Calculated properties

amorphous InGaZnO4 (cooled at 270 K/ps), In atom (bonded to 5 O; 3.26 Å from the defect) at interstitial H (charge +1; as a hydroxyl; nearest metals Ga at 2.4 Å, Zn at 2.4 Å, Zn at 2.6 Å, Zn at 2.9 Å and Zn at 3.2 Å) by DFT-r2SCAN (remark: such values missed their lab check, which had only other elements; a learned potential made the glass) → quadrupole coupling constant C_Q of ¹¹⁵In -149 MHz, quadrupole asymmetry parameter η 0.78
amorphous In-Ga-Zn oxide (In:Ga:Zn = 4:2:3), In atom (with a share of the trapped electrons; neighbours O at 2.07, 2.21, 2.31 and 2.37 Å; nearest metal In at 2.75 Å; 5.71 Å from the defect) at interstitial H (charge -1; as a hydroxyl; nearest metals In at 2.6 Å, In at 2.7 Å, In at 3.0 Å, Zn at 3.0 Å and In at 3.2 Å) by LAK on r2SCAN geometries (remark: such values missed their lab check, which had only other elements; a learned potential made the glass; metals trap two of the electrons, and in HSE06 such forms are almost never as stable as charge +1) → quadrupole coupling constant C_Q of ¹¹⁵In -339 MHz, quadrupole asymmetry parameter η 0.25
amorphous In-Ga-Zn oxide (In:Ga:Zn = 5:1:6), In atom (bonded to 5 O; to 6 O without the defect; 2.83 Å from the defect) at interstitial H (charge -1; as H on metal; nearest metals In at 1.9 Å, In at 1.9 Å, In at 2.8 Å, Zn at 3.0 Å and Zn at 3.2 Å) by LAK on r2SCAN geometries (remark: such values missed their lab check, which had only other elements; a learned potential made the glass; usually not the lowest form at this charge) → quadrupole coupling constant C_Q of ¹¹⁵In 238 MHz
a-InGaZnO (In:Ga:Zn = 3:1:2), In atom (with a share of the trapped electrons; neighbours O at 2.15, 2.27, 2.29 and 2.35 Å; nearest metal Zn at 2.70 Å; 1.93 Å from the defect) at an O vacancy (charge 0; the missing O was bonded to 3 In and 1 Zn; nearest metals Zn at 1.6 Å, In at 1.9 Å, In at 2.5 Å, In at 2.9 Å and In at 3.1 Å) by DFT-r2SCAN (remark: such values missed their lab check, which had only other elements; a learned potential made the glass; it may ionize in a larger cell) → quadrupole coupling constant C_Q of ¹¹⁵In -219 MHz, quadrupole asymmetry parameter η 0.43
a-InGaZnO (In:Ga:Zn = 5:1:3), In atom (bonded to 6 O; 3.88 Å from the defect) at interstitial H (charge -1; as a hydroxyl; nearest metals Zn at 2.6 Å, In at 2.6 Å, Zn at 3.0 Å, In at 3.0 Å and In at 3.2 Å) by LAK on r2SCAN geometries (remark: such values missed their lab check, which had only other elements; a learned potential made the glass; it may ionize in a larger cell; metals trap two of the electrons, and in HSE06 such forms are almost never as stable as charge +1; includes a lasting rearrangement of the glass) → quadrupole coupling constant C_Q of ¹¹⁵In -226 MHz
a-InGaZnO (In:Ga:Zn = 4:1:1), In atom (bonded to 5 O and 1 H; to 5 O without the defect; 2.04 Å from the defect) at interstitial H (charge -1; as H on metal; nearest metals In at 1.9 Å, Zn at 2.0 Å, In at 2.0 Å, Ga at 3.2 Å and In at 3.5 Å) by DFT-r2SCAN (remark: such values missed their lab check, which had only other elements; a learned potential made the glass; usually not the lowest form at this charge) → quadrupole coupling constant C_Q of ¹¹⁵In 120 MHz, quadrupole asymmetry parameter η 0.38
amorphous In-Ga oxide (In:Ga = 3:1), In atom (bonded to 6 O at 2.07 to 2.38 Å), defect-free, quenched sample 2 by LAK on r2SCAN geometries (remark: such values missed their lab check, which had only other elements; a learned potential made the glass) → quadrupole coupling constant C_Q of ¹¹⁵In 112 MHz
a-InGaZnO (In:Ga:Zn = 10:1:1), In atom (bonded to 6 O; 2.54 Å from the defect) at interstitial H (charge +1; as a hydroxyl; nearest metals In at 2.5 Å, In at 2.6 Å, In at 2.6 Å, In at 2.9 Å and In at 3.1 Å) by LAK on r2SCAN geometries (remark: such values missed their lab check, which had only other elements; a learned potential made the glass) → quadrupole coupling constant C_Q of ¹¹⁵In -159 MHz
amorphous In2O3, In atom (bonded to 7 O; 3.72 Å from the defect) at an O vacancy (charge 0; the missing O was bonded to 3 In; nearest metals In at 1.8 Å, In at 1.8 Å, In at 2.5 Å, In at 3.4 Å and In at 3.7 Å) by LAK on r2SCAN geometries (remark: such values missed their lab check, which had only other elements; a learned potential made the glass) → quadrupole coupling constant C_Q of ¹¹⁵In -85 MHz
In-Zn-O in the amorphous phase (In:Zn at. ratio 1:1), In atom (bonded to 5 O; to 6 O without the defect; 2.60 Å from the defect) at an O vacancy (charge +2; the missing O was bonded to 3 In and 1 Zn; nearest metals In at 2.1 Å, Zn at 2.5 Å, In at 2.6 Å, In at 2.6 Å and In at 3.5 Å) by LAK on r2SCAN geometries (remark: such values missed their lab check, which had only other elements; a learned potential made the glass; includes a lasting rearrangement of the glass) → quadrupole coupling constant C_Q of ¹¹⁵In -205 MHz
amorphous In-Ga-Zn oxide (In:Ga:Zn = 2:2:1), In atom (bonded to 4 O at 2.02 to 2.12 Å), defect-free, quenched sample 4 by LAK on r2SCAN geometries (remark: such values missed their lab check, which had only other elements; a learned potential made the glass) → quadrupole coupling constant C_Q of ¹¹⁵In 236 MHz
amorphous In-Ga oxide (In:Ga = 2:1), In atom (bonded to 5 O; 2.88 Å from the defect) at interstitial H (charge +1; as a hydroxyl; nearest metals In at 2.6 Å, In at 2.6 Å, In at 2.9 Å, In at 3.2 Å and Ga at 3.4 Å) by DFT-r2SCAN (remark: such values missed their lab check, which had only other elements; a learned potential made the glass) → quadrupole coupling constant C_Q of ¹¹⁵In -411 MHz, quadrupole asymmetry parameter η 0.36
a-InGaZnO (In:Ga:Zn = 2:1:1), In atom (bonded to 6 O; to 5 O without the defect; 3.63 Å from the defect) at an O vacancy holding one H (charge +1; as H on metal; the missing O was bonded to 1 In, 1 Ga and 1 Zn; nearest metals Ga at 1.7 Å, Zn at 2.1 Å, In at 2.1 Å, In at 3.6 Å and In at 3.8 Å) by LAK on r2SCAN geometries (remark: such values missed their lab check, which had only other elements; a learned potential made the glass) → quadrupole coupling constant C_Q of ¹¹⁵In 258 MHz
a-InGaZnO (In:Ga:Zn = 1:1:2), In atom (bonded to 5 O and 1 H; to 5 O without the defect; 1.97 Å from the defect) at interstitial H (charge -1; as H on metal; nearest metals Zn at 1.5 Å, In at 2.0 Å, In at 3.3 Å, Zn at 3.6 Å and In at 3.7 Å) by HSE06 on r2SCAN geometries (remark: such values missed their lab check, which had only other elements; a learned potential made the glass; usually not the lowest form at this charge; includes a lasting rearrangement of the glass) → quadrupole coupling constant C_Q of ¹¹⁵In 290 MHz
amorphous In-Zn oxide (In:Zn = 1:3), In atom (bonded to 6 O at 2.14 to 2.40 Å), defect-free, quenched sample 2 by DFT-r2SCAN (remark: such values missed their lab check, which had only other elements; a learned potential made the glass) → quadrupole coupling constant C_Q of ¹¹⁵In 135 MHz, quadrupole asymmetry parameter η 0.77
amorphous In-Ga-Zn oxide (In:Ga:Zn = 2:3:1), In atom (bonded to 6 O; 3.63 Å from the defect) at an O vacancy holding one H (charge -1; as H on metal; the missing O was bonded to 1 In and 2 Ga; nearest metals Ga at 2.0 Å, In at 2.1 Å, Ga at 2.2 Å, Ga at 2.6 Å and Ga at 3.4 Å) by HSE06 on r2SCAN geometries (remark: such values missed their lab check, which had only other elements; a learned potential made the glass; it may ionize in a larger cell; metals trap two of the electrons, and in HSE06 such forms are almost never as stable as charge +1) → quadrupole coupling constant C_Q of ¹¹⁵In -111 MHz
a-InGaZnO (In:Ga:Zn = 1:1:4), In atom (bonded to 6 O at 2.09 to 2.41 Å), defect-free, quenched sample 2 by HSE06 on r2SCAN geometries (remark: such values missed their lab check, which had only other elements; a learned potential made the glass) → quadrupole coupling constant C_Q of ¹¹⁵In -120 MHz
amorphous In-Zn oxide (In:Zn = 2:1), In atom (bonded to 5 O at 2.13 to 2.20 Å), defect-free, quenched sample 1 by HSE06 on r2SCAN geometries (remark: such values missed their lab check, which had only other elements; a learned potential made the glass) → quadrupole coupling constant C_Q of ¹¹⁵In 279 MHz
In-Zn-O in the amorphous phase (In:Zn at. ratio 1:5), In atom (bonded to 5 O; to 6 O without the defect; 2.17 Å from the defect) at an O vacancy (charge 0; the missing O was bonded to 1 In and 3 Zn; nearest metals Zn at 1.7 Å, Zn at 1.8 Å, Zn at 2.1 Å, In at 2.2 Å and Zn at 2.9 Å) by DFT-r2SCAN (remark: such values missed their lab check, which had only other elements; a learned potential made the glass; it may ionize in a larger cell; the sign means little, as η is near 1) → quadrupole coupling constant C_Q of ¹¹⁵In -135 MHz, quadrupole asymmetry parameter η 0.93
In-Ga-O in the amorphous phase (In:Ga at. ratio 1:1), In atom (bonded to 5 O at 2.09 to 2.26 Å), defect-free, quenched sample 3 by HSE06 on r2SCAN geometries (remark: such values missed their lab check, which had only other elements; a learned potential made the glass; the sign means little, as η is near 1) → quadrupole coupling constant C_Q of ¹¹⁵In 217 MHz
amorphous In-Ga-Zn oxide (In:Ga:Zn = 3:1:1), In atom (bonded to 5 O at 2.06 to 2.24 Å), defect-free, quenched sample 1 by r2SCAN with semicore states (remark: such values missed their lab check, which had only other elements; a learned potential made the glass) → quadrupole coupling constant C_Q of ¹¹⁵In 118 MHz